{"formula": "LiGa2", "sg": "P6/mmm, No. 191", "xc": "SevenNet-0 (machine-learned potential)", "remark": "without LO-TO splitting", "maximum zone-center phonon frequency (no LO-TO splitting) [cm-1]": 143}